Simulation summary

CsGaTe₂ (space group Ama2, No. 40) was studied in TASK, where its average electron effective mass equals 1.11 m_e.

Ba₄SnGe₃O₁₂ (space group P1, No. 1) (under biaxial strain of +1% in the (001) plane) was studied in PBEsol, where its average electron effective mass equals 0.52 m_e.